First-principles data

Crystal	System	Functional	Remark	Core-level W 4f7/2 binding-energy shift (relative to W bonded to 4 N in gaseous W(NtBu)2(NMe2)2) [eV]
β-Si₃N₄(0001) surface with 6.0 NH₂ and 6.0 NH groups per nm²	W atom (in C8H20N3W; bonded to 3 N, and to N of the surface) of the adsorbed product of the step N-W(NtBu)2(NMe2)* + NH3 → N-W(NtBu)2(NH2)* + HNMe2 (earlier: W(NtBu)2(NMe2)2 binds at N-H and loses NMe2 as HNMe2), adsorbate coverage of 0.67 per nm²	HSE06 ΔSCF on r²SCAN+rVV10 geometries	not checked against measurements; the product may have lower forms; less sure for a transition metal in a compound	-0.68